Simulation summary

compound, system, functional, remark, shortest distance from the molecule's N to the surface's Hf [Å], elongation of the molecule's most stretched Si-N bond on adsorption [%], net Bader charge of the adsorbed molecule [e]
a-HfO2 (6.7 OH/nm²), "(dimethylamino)trimethylsilane adsorbed, slab cell with a surface area of 1.19 nm²", r2SCAN+rVV10, one patch of a glass that a learned potential made, 2.73, 4, 0.02